Computed values

formula & space group & functional & remark & top zone-centre optical mode [cm⁻¹] \\
\hline
BaMgO$_{2}$ & P4/nmm, no. 129 & rigid-ion Morse (force field) & without LO-TO splitting & 614 \\